According to LDA on r2SCAN+rVV10 geometries, an MFM capacitor at V = 0 (film: Pca21 Hf$_{0.5}$Zr$_{0.5}$O$_2$ (001), both electrodes: TiN (111) with Ti termination) (ordered-alloy film 8 cation planes thick, rock-salt TiN strained to match it, abrupt single-domain model, polarization from the cubic fluorite reference, top interface with Al taking the metal sites of the electrode's first plane, P pointing away from the top interface) (remark: not checked against measurements; the film became distorted at an interface; the reference film became distorted at an interface) has an n-type barrier-height shift at the top interface compared with the unmodified one of -0.14 eV.
According to RPBE on r2SCAN+rVV10 geometries, a polar Pca2_1 Hf$_{0.5}$Zr$_{0.5}$O$_2$(001) slab between the (110) faces of two tungsten electrodes shorted together (8 cation planes, ordered alloy film, bcc W strained in-plane to the film, monodomain with abrupt interfaces, P from cubic fluorite, top electrode's first atomic layer swapped entirely for Nb, down-polarized (away from the top interface)) (remark: not checked against measurements) has an n-type barrier-height shift at the top interface compared with the unmodified one of -0.36 eV.